First-principles data

We ran r²SCAN on r²SCAN+rVV10 geometries on a surface Al atom (bonded to 6 Ru and 4 Al, and to F of the adsorbate; level with the adsorbate-free surface's top heavy atom) beside intact adsorbed BF3 on clean RuAl(110) slab (coverage 1.00 per nm²) and found that its ground-state partial charge on Al from Bader analysis is 1.93 e and its Bader charge on core-ionised Al, counting the hole's positive charge is 0.58 e.

We ran r²SCAN on r²SCAN+rVV10 geometries on a surface Al atom (bonded to 5 O, and to O of the adsorbate; 1.9 Å below the adsorbate-free surface's top heavy atom) beside intact adsorbed acetylacetone (enol) on a-Al2O3 (7.2 OH/nm²) (coverage 0.90 per nm²) (remark: one small patch, and a learned potential made the glass; the surface is metastable, as it has a lower form) and found that its ground-state partial charge on Al from Bader analysis is 2.52 e and its Bader charge on core-ionised Al, counting the hole's positive charge is 2.97 e.